DFT results

According to DD-r2SCAN, a C_O center in ordered Hf₀.₅Zr₀.₅O₂ in Pc (on the O site with 1 Hf + 2 Zr neighbours at a mean 2.11 Å, net spin 1 μB at charge +1 and 0 μB at charge 0, in a metastable form at charge +1) (remark: one charge is never the lowest (negative U)) has a mass-weighted atomic displacement between the relaxed +1 and 0 charge states of 2.58 amu^½ Å and a maximum ionic displacement between the +1 and 0 charge states of 0.14 Å. According to HSE06, a Si vacancy near the interface of Hf0.5Zr0.5O2/SiO2 on Si(001) (1.7 Å into the Si from interface 1, the upper (001) face of Si against SiO2, at a site bonded to 4 Si) (remark: one site in one model; one charge is only metastable; a nearby site is lower; a lower state of another sort isn't counted; includes a wider rearrangement of the stack; not converged with the cell's size; this method missed its lab check; includes rebonding) has a ΔQ between the relaxed geometries of charge states 0 and -2 of 11.8 amu^½ Å. According to HISS, a Ge_Hf center in hafnon (HfSiO₄) (net spin 1 μB at charge +1 and 0 μB at charge 0) has a mass-weighted atomic displacement between the relaxed +1 and 0 charge states of 2.80 amu^½ Å and a maximum ionic displacement between the +1 and 0 charge states of 0.16 Å. According to HSE06, a V_O center in hexagonal GeO₂ (net spin 1 μB at charge +1 and 0 μB at charge 0, in a metastable form at charge +1) (remark: one charge is never the lowest (negative U)) has a mass-weighted atomic displacement between the relaxed +1 and 0 charge states of 4.39 amu^½ Å and a maximum ionic displacement between the +1 and 0 charge states of 0.32 Å.